Simulation summary

Formula & Symmetry & Case & Theory & Remark & Result \\
\hline
Ti2NbMoN4 & #156 & +1% axial strain in the [1-100] direction & WC & - & density of states within about 0.2 eV of the Fermi level 0.649 states/eV per atom \\
LaTiNSe2 & #24 & - & vdW-DF-cx+U & - & computed band gap 0.00 eV \\
SnWO5 & #26 & -2% axial strain in the [001] direction & r²SCAN & without LO-TO splitting & highest zone-center phonon frequency 1038 cm⁻¹ \\
Ge2STe & #8 & - & HSE06@PBE & - & computed band gap 0.62 eV \\
ZrSeTe & - & ultrathin sheet & GGA-PBEsol & - & density of states within about 0.2 eV of the Fermi level 0.270 states/eV per atom \\
α-tungstic oxide & #129 & - & GGA-PBE & - & shear modulus (Hill average) 90.87 GPa; Young's modulus (Hill average) 228.2 GPa; elastic constant C11 333.0 GPa; elastic constant C12 190.4 GPa; elastic constant C13 83.68 GPa \\
strontium zirconium oxide & #221 & at 20 GPa & r²SCAN & - & computed smallest direct gap 4.301 eV \\
Rb2BaV4O12 & #123 & - & PBE+U & - & lattice constant a 8.200 Å; lattice constant c 5.726 Å \\
CdZn4S3Se2 & R3m & - & GGA-PBEsol & - & mean electron effective mass 0.13 electron masses \\
magnesium diselenite & #15 & - & mBJ & - & mean electron effective mass 2.06 electron masses \\
Ta2S5 & #12 & at 1 GPa & GGA-PBEsol & - & longest distance from Ta to its first shell of neighbours 2.732 Å; change in volume -2.463 % \\
ZrSi5C2Ge4 & Pm & - & PET-MAD-S 1.6 (machine-learned potential) & - & volume 17.1 Å³ per atom \\
SnSi3Ge4 & #121 & - & GGA-PBE & - & volume 23.7 Å³ per atom \\
Hf5Pt3Si8 & #6 & - & PET-OMAD-S (machine-learned potential) & - & shear modulus (Hill average) 55.98 GPa; Young's modulus (Hill average) 149.1 GPa; Poisson's ratio (Hill average) 0.331; longitudinal speed of sound in a polycrystal 4.462 km/s; transverse speed of sound in a polycrystal 2.241 km/s; elastic Debye temperature 297.9 K \\
Ge4SeTe3 & #12 & at 8 GPa & r²SCAN & - & longest distance from Se to its first shell of neighbours 2.757 Å; change in volume -11.02 % \\
MoSeTe & - & ultrathin sheet, uniaxially strained by +1.5% along a shortest lattice vector & PET-OMAD-S (machine-learned potential) & - & lowest optical phonon at the zone centre (negative if imaginary) 134.7 cm⁻¹ \\